Simulation summary

rev-vdW-DF2 run on CH2CHC on the mixed nickel/silicon-terminated NiSi (111) surface finished: d_min(C–Si), adsorbate C to surface Si = 1.86 Å, d_min(C–Ni), adsorbate C to surface Ni = 2.12 Å, d(C–C) in the adsorbate = 1.53 Å, C–H bond length in the adsorbate = 1.10 Å
rev-vdW-DF2 run on cyclo[CH2CH2CH2CH2CHCH] adsorbed on Si-terminated Mo5Si3(110) finished: d_min(C–Si), adsorbate C to surface Si = 1.93 Å, r_max(C–C), adsorbate-internal bonds = 1.54 Å